{"compound": "Ga₃As₂Sb(010)", "space_group": "Imm2, orthorhombic", "system": "thickness t = 18.8 Å", "method": "PBE+D3(BJ)", "electron affinity [eV]": 4.2}
{"compound": "Ru2NiAl3", "space_group": "Cmmm", "method": "PBE", "remark": "doubtful", "density of states within about 0.2 eV of the Fermi energy [states/eV per atom]": 0.255}
{"compound": "CuSnO₂", "space_group": "P4mm, tetragonal", "system": "sheet, layer count 1", "method": "vdW-DF2", "remark": "doubtful: it includes the strain energy of another functional's geometry", "heat of formation [eV/atom]": -0.9}
{"compound": "GaS", "space_group": "P63mc", "system": "sheet, 2 layers", "method": "PBE+D3(BJ)", "effective mass of electrons [m0]": 0.49}
{"compound": "ordered ThSi₀.₅Ge₀.₅", "system": "(010) film, approximately 12 Å thick, indexed in the ordered unit cell, with Zr on the outermost Th sites", "method": "PBEsol", "density of states within about 0.2 eV of the Fermi energy [states/eV per atom]": 1.043}
{"compound": "alpha-quartz GeO₂(0001)", "system": "thickness t = 7.7 Å", "method": "optB88-vdW", "valence band maximum below the vacuum level [eV]": 8.5}
{"compound": "FeB-type YNi", "space_group": "Pnma", "system": "(010) surface, 6.1 Å film", "method": "PBEsol", "γ_surf [J m-2]": 1.4}
{"compound": "PbFCl-type GdOBr", "space_group": "P4/nmm, tetragonal", "method": "PBE", "computed widest gap in the density of states around E_F [eV]": 2.955, "computed energy separation between the highest filled and lowest empty states [eV]": 2.955}